Calculated properties

CoNiAs (F-43m) was studied in WC, where its average DOS within approximately ±0.2 eV of the Fermi level equals 0.803 states/eV per atom and its mean Fermi velocity ⟨vF⟩ equals 3.094 10⁵ m/s.

Hf4AuS8(001) surface (F-43m) (10.4-Å-thick slab) was studied in WC, where its average DOS within approximately ±0.2 eV of the Fermi level equals 0.259 states/eV per atom.

Within DFT-r2SCAN, a (110) film of YPd2Sn (~7 Å thick, outermost Pd replaced by Rh) is found to have an average DOS within approximately ±0.2 eV of the Fermi level of 0.675 states/eV per atom.

Within DFT-HSE06, In4GaTe5 (Immm) (remark: doubtful) is found to have an average DOS within approximately ±0.2 eV of the Fermi level of 0.399 states/eV per atom.

Within DFT-PBEsol, LaIrZn(11-20) surface (P-6m2) (6.5-Å-thick slab) is found to have an average DOS within approximately ±0.2 eV of the Fermi level of 0.430 states/eV per atom.

La2Sc(10-10) surface (R32) (7.1-Å-thick slab) was studied in DFT (LDA), where its average DOS within approximately ±0.2 eV of the Fermi level equals 1.718 states/eV per atom.

Within DFT-PBEsol, Ca2Pd4InSn(10-10) surface (P-3m1) (7.9-Å-thick slab) (remark: doubtful) is found to have an average DOS within approximately ±0.2 eV of the Fermi level of 0.486 states/eV per atom.

Within vdW-DF, Au5Zn4Ge(101) surface (P4/mmm) (9.4-Å-thick slab) is found to have an average DOS within approximately ±0.2 eV of the Fermi level of 0.348 states/eV per atom.

Within DFT-r2SCAN, Pd2Zn5(100) surface (P4/mbm) (4.4-Å-thick slab) is found to have an average DOS within approximately ±0.2 eV of the Fermi level of 0.310 states/eV per atom.

Within DFT-r2SCAN, CeRuSn(001) surface (C2/m) (4.8-Å-thick slab) (remark: doubtful: the average over energy may be far from the value at the Fermi level itself, and can even change the other way) is found to have an average DOS within approximately ±0.2 eV of the Fermi level of 0.903 states/eV per atom.

Within r2SCAN+SOC, Ta4NbW(110) surface (P4/mmm) (4.6-Å-thick slab) (remark: doubtful) is found to have an average DOS within approximately ±0.2 eV of the Fermi level of 1.245 states/eV per atom.

Within DFT-PBEsol, Hf3NiGe2(100) surface (Pnma) (5.3-Å-thick slab) is found to have an average DOS within approximately ±0.2 eV of the Fermi level of 0.863 states/eV per atom.

Within DFT-HSE06, Sc3Au2Ga4 (C2/m) is found to have an average DOS within approximately ±0.2 eV of the Fermi level of 0.346 states/eV per atom.

Within DFT-PBEsol, WMo3Ru4 (P-6m2) is found to have an average DOS within approximately ±0.2 eV of the Fermi level of 0.882 states/eV per atom, a Voigt–Reuss–Hill shear modulus of 132.3 GPa, an E_VRH of 347.2 GPa, a C11 of 483.4 GPa, a C12 of 252.8 GPa and a C13 of 179.7 GPa.

Within DFT-r2SCAN, the (110) surface of PaO2 (Fm-3m) (5.7 Å film) is found to have an average DOS within approximately ±0.2 eV of the Fermi level of 1.352 states/eV per atom.

Within optB88-vdW, Ir4Rh (I4/m) is found to have an average DOS within approximately ±0.2 eV of the Fermi level of 0.991 states/eV per atom.